Simulation summary

When the reaction O-SiH2(NHtBu)* + NH3 → O-SiH2(NH2)* + tBuNH2 (co-reactant's ligand exchange; following O-H* + SiH2(NHtBu)2 → O-SiH2(NHtBu)* + tBuNH2; the grafted Si is bonded to one O of the surface) on α-cristobalite SiO2(101) with 4.9 single silanols per nm² (1.63 nm² cell) is calculated with ωB97M-V//r2SCAN+rVV10 (remark: not checked against measurements), the reactant adsorption energy (negative if bound) is -0.61 eV, the reaction energy from separated reactants to separated products is 0.43 eV and the ΔE_rxn from the separated reactants to the separated products, at the most favourable site found is 0.16 eV.